Calculated properties

According to DFT-PBEsol, Co8Pt intermetallic (I4/mmm) has an average volume per atom of 11 Å³/atom.

At the WC level, LaMnIn5 intermetallic (P4/mmm) shows a magnetization M of 0.4 μ_B/atom.

According to r²SCAN-L, Pt5CuAl4 (P4/mmm) has an average volume per atom of 14 Å³/atom.

At the hybrid DFT (HSE06) level, SrAg2Pt intermetallic (Cmcm) shows a formation enthalpy of -0.4 eV/atom.

According to optPBE-vdW, Ti2VS4Te2 (P3m1) has a magnetization M of 0.1 μ_B/atom.

According to DFT (r2SCAN), Mn2Co3Sn (P-3m1) (on the lattice of Mn2Co3Ge) has a magnetization M of 1.5 μ_B/atom.

At the DFT (r2SCAN) level, zinc aluminum gallium oxide (Zn4AlGaO7) (P6_3/mmc) (+3% biaxial strain in the (0001) plane) shows an elastic strain energy of 18.32 meV atom⁻¹ and a ⟨σ∥⟩ (tension positive) of 8.846 GPa.

At the LAK level, silver bromide (AgBr3) (R-3m) shows an average volume per atom of 33 Å³/atom.

At the SevenNet-0 (machine-learned potential) level, Pb3ZrTi2O9 (P4/mmm) (remark: without LO-TO splitting) shows an ω_max(Γ) of 728 cm-1.

According to DFT (r2SCAN), cobalt hafnium silicide (Co2Hf3Si4) (C2/m) has a formation enthalpy of -0.7 eV/atom.

At the PET-MAD-S 1.6 (machine-learned potential) level, InSbH6 (Fm-3m) shows a formation enthalpy of 0.4 eV/atom.

According to DFT-PBEsol, calcium magnesium oxide (CaMgO4) (R-3) (P-1 order with 50% unlike pairs) has a formation enthalpy of -1.9 eV/atom.

At the OFR2 level, lead tin mercury telluride (Pb2SnHgTe4) (R-3m) shows a theoretical bandgap energy of 0.0 eV.

At the DFT-PBEsol level, LaCr2SiGeC (P4mm) (remark: without LO-TO splitting) shows an ω_max(Γ) of 536 cm-1.

At the hybrid DFT (HSE06) level, Zr2PtSiGe (I4/m) shows a theoretical bandgap energy of 0.0 eV.

According to DD-RSH-CAM, CO2-III (Cmce) (at 6 GPa) has a theoretical bandgap energy of 11.8 eV.

According to PET-OMat-S (machine-learned potential), LaCdGa (P63/mmc) (remark: without LO-TO splitting) has an ω_max(Γ) of 170 cm-1.

At the DFT (r2SCAN) level, CrHfF6 (I4/mmm) (spins ferromagnetic) shows a magnetization M of 0.5 μ_B/atom.

According to WC, Ag5Li3 intermetallic (P4/mmm) has an average DOS within approximately ±0.2 eV of the Fermi level of 0.342 states/eV per atom.

According to MACE-MPA-0 (machine-learned potential), CrGeO4 (P-421m) has an average volume per atom of 10 Å³/atom.

At the GLLB-SC level, Al6Te2Se3S (P3m1) (+2% biaxial strain in the (0001) plane, other dimensions held) shows a me* of 0.50 m₀.

At the rev-vdW-DF2 level, platinum niobium selenide (PtNb2Se6) (C2/m) (at 2 GPa) shows an average volume per atom of 21 Å³/atom.

At the SevenNet-0 (machine-learned potential) level, Ba6GaBiSb (P-6) shows an average volume per atom of 43 Å³/atom.

According to DFT-PBEsol, barium silver antimonide (Ba3Ag2Sb4) (C2/m) has a lattice parameter a of 12.62 angstrom, a length of lattice vector b of 4.866 angstrom, a unit-cell parameter c of 9.598 angstrom, a density of 6.449 g/cm³, a mean nearest-neighbour distance of 2.997 angstrom and a lattice parameter β (conventional cell) of 103.2 degrees.

According to evGW0+BSE, Rb2NaNF6 (Fm-3m) (on the lattice of Cs2NaNF6) has a ground-state direct-exciton binding energy of 2.759 eV, a lowest dipole-allowed exciton energy of 4.056 eV and a refractive index at 589 nm including excitonic effects of 1.677.

According to optB88-vdW, hafnium zirconium niobium sulfide (Hf2ZrNbS8) (P3m1) (-1.6% uniaxial strain along [1-100]) has an average DOS within approximately ±0.4 eV of the Fermi level of 0.234 states/eV per atom.

At the DFT (r2SCAN) level, IrCu intermetallic (Pm-3m) shows a second-order elastic constant C12 of 245.0 GPa, a second-order elastic constant C44 of 179.8 GPa, a maximum local spin moment of 0.754 Bohr magnetons and a VRH Poisson's ratio of 0.358.

At the MACE-MPA-0 (machine-learned potential) level, tantalum oxide (TaO2) (I4_1/a) (+1.5% shear strain between [110] and [001]) shows a lowest optical-branch frequency at the BZ center (negative for an imaginary mode) of 51.78 cm-1.

According to hybrid DFT (HSE06), cadmium beryllium sulfide (CdBe2S3) (Cc) (on the lattice of MgBe2S3) has a theoretical bandgap energy of 3.9 eV.

According to DFT (r2SCAN), MgHg4S2Se3 (R3m) (-0.75% biaxial strain in the (0001) plane) has an elastic strain energy of 0.866 meV atom⁻¹ and a ⟨σ∥⟩ (tension positive) of -0.637 GPa.

At the DFT (r2SCAN) level, Co2Pt2Ni3 intermetallic (C2/m) (+1.6% uniaxial strain along [010]) shows an average DOS within approximately ±0.2 eV of the Fermi level of 0.807 states/eV per atom, a degree of spin polarisation around EF of -65.08 %, a maximum local spin moment of 2.092 Bohr magnetons, an elastic strain energy of 1.316 meV atom⁻¹ and a tension-positive uniaxial stress of 2.288 GPa.

According to DFT-PBEsol, scandium hafnium zirconium nitride (ScHfZr2N4) (P2/m) has an average volume per atom of 12 Å³/atom.